formula & method & shortest distance across [Å] & interface dipole [eV] \\
\hline
Fd-3m NdMg2(110) on F-43m BP(110) & r2SCAN+rVV10 & 2.32 & -1.89 \\